Calculated properties

Q: What does RPBE ΔSCF on r²SCAN+rVV10 geometries give for a surface Ru atom (bonded to 9 Ru, and to Al of the adsorbate; level with the adsorbate-free surface's top heavy atom; one of 2 alike) beside reacted AlHMe2 (split into CH4Al (on Ru) and CH3 (on Ru)) on pristine Ru(0001) (coverage 0.99 per nm²) (remark: its lab check passed, but had no case like this; other products may be lower)?
A: The Ru 3d5/2 BE (vs. E_F, one-point calibration to experiment) is 279.56 eV and the Ru 3d5/2 relative binding energy (substrate line set to zero) is -0.44 eV.

Task: estimate the r²SCAN ΔSCF on r²SCAN+rVV10 geometries result for a surface Ru atom (bonded to 6 Al and 4 Ru, and to S of the adsorbate; 0.1 Å above the adsorbate-free surface's top heavy atom; one of 2 alike) beside intact adsorbed BuSH on RuAl(110) (clean surface) (coverage 1.00 per nm²) (remark: its lab check passed, but had no case like this; its calibration, in a metal, may not carry over; at best metastable, as a reacted form is lower).
Answer: Ru 3d5/2 BE (vs. E_F, one-point calibration to experiment) 278.90 eV